First-principles data

InGaZnO4 (amorphous, low density, 5.24 g/cm³), Zn atom (bonded to 4 O; 3.59 Å from the defect) at an O vacancy (charge +2; the missing O was bonded to 1 In, 1 Ga and 1 Zn; nearest metals Zn at 2.2 Å, Ga at 3.0 Å, Zn at 3.4 Å, In at 3.4 Å and Zn at 3.4 Å); DFT-r2SCAN (remark: such values missed their lab check; a learned potential made the glass; the structure isn't a minimum in HSE06; includes a lasting rearrangement of the glass; the sign means little, as η is near 1); ⁶⁷Zn C_Q: -15.0 MHz; asymmetry parameter η of the electric field gradient tensor: 0.90
gas-phase dissociative electron attachment e⁻ + SiMe2(SiMe3) → SiMe(SiMe3)⁻ + CH3; ωB97M-V//ωB97X-D3(BJ) (remark: not checked against measurements); thermodynamic energy threshold E_thr at 0 K: 1.80 eV
SiO2 on Si(001), Si dangling bond (backed by three Si, a centre of the Pb family) near the interface, 1.0 Å into the Si from interface 1; DFT-HSE06 (remark: one site in one model; this method failed its lab check); Hubbard U of the defect level, U_eff, with q = 0 as the middle charge state: 1.08 eV
isolated neutral P–Pb atom pair, energies in the center-of-mass system, collision at zero impact parameter, lowest state found; scalar-relativistic r²SCAN (remark: not checked against measurements); r_min(E = 300 eV): 0.846 Å; r_min(E = 1000 eV): 0.604 Å; r_min(E = 3000 eV): 0.4201 Å
clean W(110), reaction Mo(NtBu)2(NMe2)2 → Mo(NtBu)(NMe2)2* + NtBu* (Mo(NtBu)2(NMe2)2 = bis(tert-butylimido)bis(dimethylamido)molybdenum) at a full inhibitor layer of trimethoxy(propyl)silane (bound by Si(nPr)(OMe)3 → SiC5H13O2* + CH2O* + ½ H2; 2.0 per nm²), less one molecule per cell,, 1.48 nm² of surface per supercell; optB88-vdW//r²SCAN+rVV10 (remark: not checked against measurements; a higher saddle may lie on the way; the reference layer relaxed to a lower form); transition-state energy relative to the separated reactants: 0.20 eV; transition-state energy relative to the adsorbed state: 1.84 eV; transition-state destabilization by the inhibitor (positive if raised), inhibited minus uninhibited surface at their respective best sites: 4.69 eV
initially bare Cu(110), after adsorbing 2.8 N per nm², removal of one surface atom as Cu(g), 0.72 nm² cell; r²SCAN+rVV10 (remark: not checked against measurements; an upper bound); removal energy at the easiest site found, with any ligands taken from the surface: 4.79 eV
anatase cell of 8 TiO2 units with 1 Ga and 1 Sb occupying Ti positions, lowest-energy configuration found, relaxed to zero stress, space group P-42m, parent anatase axes with a ≤ b; PBEsol on r²SCAN+rVV10 geometries (remark: not checked against measurements); mean Born dynamical charge of antimony in the a direction: 4.54 e; site-averaged b-axis Born effective charge of antimony: 4.54 e; average dynamical effective charge of antimony in the c direction: 5.76 e; mean Born dynamical charge of oxygen in the a direction: -2.91 e; site-averaged b-axis Born effective charge of oxygen: -2.91 e; average dynamical effective charge of oxygen in the c direction: -2.59 e
clean GaN(10-10) surface, surface N atom (bonded to 3 Ga, and to Si of the adsorbate; 0.2 Å above the adsorbate-free surface's top heavy atom) beside the adsorbed product of the step SiMe3(NMe2) → SiMe3* + NMe2*, surface coverage 1.01 nm⁻²; r²SCAN on r²SCAN+rVV10 geometries (remark: the product may have lower forms); atoms-in-molecules (AIM) charge on N in the ground state: -1.84 e; N Bader charge (core-hole state, incl. hole charge): -1.49 e
AlNi (Pm-3m, no. 221), Cr_Al at the (110) APB, fault vector 1/2[1-11], slid laterally off the ideal configuration; PBEsol on r²SCAN geometries (remark: not checked against measurements); segregation energy at the site closest to the fault plane (negative = bound): -0.094 eV
hydrogenated amorphous silicon carbonitride (a-SiCN:H, 39 at.% H, Si36N22C28H54 cell), reaction Si-N + H2O → Si-OH + H-N of one molecule with one Si-N bond, at one 1.72 Å bond picked as typical, with the attacked Si bonded to 3 N and 1 C, and the leaving N to 1 H and 2 Si at angles of 118° and 128° to the bond, in the product; r²SCAN+rVV10 (remark: the glass is a bond-switching model); net charge on the attacked Si by Bader partitioning: 3.09 e; net atomic charge of the leaving N from Bader analysis: -1.63 e; Bader charge of the molecule-derived O: -1.53 e; Bader charge of the transferred hydrogen: 0.48 e
gaseous TaF5(PH3)⁺, doublet, in loosely held pieces, cation of: pentafluoro(phosphine)tantalum; ωB97X-D3(BJ); ZPE correction: 1.029 eV
hydroxylated α-Al2O3(0001) (15.3 bridging OH/nm²), band of the bend of CH bonded to two C (mixed with the C-C stretch of CH bonded to two C; bend of CH bonded to two C and Hf; the 3rd highest in wavenumber of 7 such; one mode per cell) at the reacting site after the step O-H* + Hf(MeCp)2Me(OMe) → O-Hf(MeCp)2(OMe)* + CH4, computational cell 1.4 nm² in area; DFT-PBEsol (remark: such values missed their lab check in r2SCAN+rVV10; the product may have lower forms); harmonic wavenumber: 1037 1/cm
glassy Ga2O3, Ga atom (bonded to 4 O at 1.80 to 1.89 Å) (the lower in coupling of 2 such), melt-quench model no. 3, without defects; LAK on r²SCAN geometries (remark: such values missed their lab check; a learned potential made the glass); ⁷¹Ga NMR quadrupolar coupling parameter C_Q: -18.8 MHz
IrAl (Pm-3m), H trapped at a vacancy of Al, H next to 2 Ir, including the vacancy's formation, H taken from H2 gas, removed Al referred to the pure element; PBEsol on rescaled r²SCAN geometries (remark: not checked against measurements; the real crystal is probably full of vacancies, unlike this ideal one); solution energy without ZPE correction: 2.00 eV; E_sol incl. r2SCAN ZPE: 2.04 eV
Si-Si bond-breaking attack of HF2⁻(aq) on the Si(OH)2F-SiH3 cluster model of silicon, with 3 extra explicit water molecules and 1 M etchant, via an associative route; ωB97M-V/SMD//B3LYP-D4 (remark: this method missed its lab check); relative electronic energy of the pre-reactive complex (separated reactants set to zero): -55.7 kJ/mol; ΔE‡_el (separated reactants → TS1, Si-F bond formation): -43.7 kJ/mol; electronic energy change from the separated reactants to the first intermediate (adduct): -61.6 kJ/mol; ΔE_el(TS2, Si–Si cleavage) vs. separated reactants: 3.4 kJ/mol; E_elec rel. to isolated reactants (2nd intermediate, bond broken, new group on centre): -20.4 kJ/mol; relative electronic energy of TS3 (H transfer, separated reactants set to zero): -10.0 kJ/mol
amorphous In-Ga-O with In:Ga = 1:1, In atom (neighbours O at 2.05, 2.09, 2.13, 2.18 and 2.20 Å; nearest metal In at 3.35 Å; 4.28 Å from the defect) at an O vacancy (charge +1; the missing O was bonded to 3 Ga; nearest metals Ga at 2.0 Å, Ga at 2.0 Å, Ga at 2.4 Å, In at 3.4 Å and Ga at 3.7 Å); HSE06 on r²SCAN geometries (remark: a learned potential made the glass; it may ionize in a larger cell; this form is never the stable one in HSE06); local s spin magnetization inside the PAW sphere: 0.002 electrons; α minus β p-electron population in the atom's PAW sphere: 0.000 electrons; net spin of d character in the atom's projector augmented-wave sphere: 0.000 electrons